Mg/Rh(100), single adatom at a close-packed step | transition-state theory on PBEsol (remark: the same calculation in r2SCAN+rVV10 missed its lab check on barriers) | terrace site-to-site jump frequency per path at 25 °C: 5300 s⁻¹ | terrace site-to-site jump frequency per path at 100 °C: 330000 s⁻¹ | terrace site-to-site jump frequency per path at 250 °C: 3.8e+07 s⁻¹ | terrace site-to-site jump frequency per path at 400 °C: 5.1e+08 s⁻¹
single niobium adatom at an A-type step, with its square microfacet, on Al(111) | transition-state theory on r2SCAN+rVV10 (remark: this method missed its lab check on barriers; the adatom is metastable, as it's lower once it enters or rearranges the surface; functionals disagree on its spin; only a scale, as the barrier is under 3 kT) | terrace site-to-site jump frequency per path at 250 °C: 1.3e+11 s⁻¹ | terrace site-to-site jump frequency per path at 400 °C: 2.5e+11 s⁻¹
single Co adatom at a close-packed step of fcc Co(100) | transition-state theory on RPBE (remark: the same calculation in r2SCAN+rVV10 missed its lab check on barriers) | terrace site-to-site jump frequency per path at 25 °C: 7.3 s⁻¹ | terrace site-to-site jump frequency per path at 100 °C: 1600 s⁻¹ | terrace site-to-site jump frequency per path at 250 °C: 770000 s⁻¹ | terrace site-to-site jump frequency per path at 400 °C: 2.3e+07 s⁻¹
Ir/Ir(111), single adatom at a B-type step with alternating Ir and Al edge atoms | transition-state theory on PBEsol with r2SCAN+rVV10's prefactor (remark: the same calculation in r2SCAN+rVV10 missed its lab check on barriers; the adatom is metastable, as it's lower once it enters or rearranges the surface; the added element's arrangement is assumed) | terrace site-to-site jump frequency per path at 25 °C: 2.5e+06 s⁻¹ | terrace site-to-site jump frequency per path at 100 °C: 3.9e+07 s⁻¹ | terrace site-to-site jump frequency per path at 250 °C: 8.9e+08 s⁻¹ | terrace site-to-site jump frequency per path at 400 °C: 5.1e+09 s⁻¹
Hf monomer at an A step, the kind with square microfacets, on Hf(0001) | transition-state theory on PBEsol (remark: the same calculation in r2SCAN+rVV10 missed its lab check on barriers; the search for paths was incomplete; only a scale, as the barrier is under 3 kT) | terrace site-to-site jump frequency per path at 25 °C: 2.8e+11 s⁻¹ | terrace site-to-site jump frequency per path at 100 °C: 3.6e+11 s⁻¹ | terrace site-to-site jump frequency per path at 250 °C: 4.8e+11 s⁻¹ | terrace site-to-site jump frequency per path at 400 °C: 5.7e+11 s⁻¹
Hf/Ta(110), single adatom at a close-packed step | transition-state theory on RPBE with PBEsol's prefactor (remark: the same calculation in r2SCAN+rVV10 missed its lab check on barriers) | terrace site-to-site jump frequency per path at 25 °C: 1.6e+06 s⁻¹ | terrace site-to-site jump frequency per path at 100 °C: 2.4e+07 s⁻¹ | terrace site-to-site jump frequency per path at 250 °C: 5.6e+08 s⁻¹ | terrace site-to-site jump frequency per path at 400 °C: 3.2e+09 s⁻¹
a single Co adatom at a B step (with a triangular microfacet) of Zn(0001) | transition-state theory on PBEsol (remark: the same calculation in r2SCAN+rVV10 missed its lab check on barriers; the adatom is metastable, as it's lower once it enters or rearranges the surface; probably depends on the cell's size; the prefactor is assumed, and may be tenfold off) | terrace site-to-site jump frequency per path at 25 °C: 1.3e+06 s⁻¹ | terrace site-to-site jump frequency per path at 100 °C: 3.6e+07 s⁻¹ | terrace site-to-site jump frequency per path at 250 °C: 1.7e+09 s⁻¹ | terrace site-to-site jump frequency per path at 400 °C: 1.5e+10 s⁻¹
a single Mn adatom at a close-packed step of V(110) | transition-state theory on PBEsol (remark: the same calculation in r2SCAN+rVV10 missed its lab check on barriers; functionals disagree on its spin; only a scale, as the barrier is under 3 kT) | terrace site-to-site jump frequency per path at 400 °C: 1.2e+11 s⁻¹
isolated In adatom at the B-type step (triangular microfacet) on Pt(111) | transition-state theory on r2SCAN+rVV10 with PBEsol's prefactor (remark: this method missed its lab check on barriers; the slab's magnetism may be an artefact) | terrace site-to-site jump frequency per path at 25 °C: 1.4e+10 s⁻¹ | terrace site-to-site jump frequency per path at 100 °C: 3.5e+10 s⁻¹
a single Zn adatom at an A step (with a square microfacet) of Re(0001) | transition-state theory on PBEsol with r2SCAN+rVV10's prefactor (remark: the same calculation in r2SCAN+rVV10 missed its lab check on barriers; only a scale, as the barrier is under 3 kT) | terrace site-to-site jump frequency per path at 250 °C: 1.7e+11 s⁻¹ | terrace site-to-site jump frequency per path at 400 °C: 2.9e+11 s⁻¹
Co/Nb(110), single adatom at a close-packed step | transition-state theory on r2SCAN+rVV10 with PBEsol's prefactor (remark: this method missed its lab check on barriers; functionals disagree on its spin; the slab's magnetism may be an artefact) | terrace site-to-site jump frequency per path at 25 °C: 5.9e+06 s⁻¹ | terrace site-to-site jump frequency per path at 100 °C: 7.7e+07 s⁻¹ | terrace site-to-site jump frequency per path at 250 °C: 1.4e+09 s⁻¹ | terrace site-to-site jump frequency per path at 400 °C: 7.2e+09 s⁻¹